{"formula": "a-InGaZnO4 containing one V_O", "xc": "HISS + transition-state theory with r²SCAN prefactors", "remark": "a learned potential made the glass; not checked against measurements", "standard deviation over samples of the activation energy of the defect's diffusivity at charge +2, 100 to 400 °C [eV]": 0.23}